DFT results

| Compound | Space group | Case | Functional | ΔE_sub [eV] |
|---|---|---|---|---|
| BaSr4InAl5 | P-6m2, hexagonal | Ga replacing Al (GaAl) (3-fold site), 1 out of 20 | r2SCAN meta-GGA | -0.5 |
| Ba2Ag | P31m, trigonal | Cd replacing Ag (CdAg) (site 1 of 2), 1 out of 9 | MACE-MPA-0 (machine-learned potential) | -0.1 |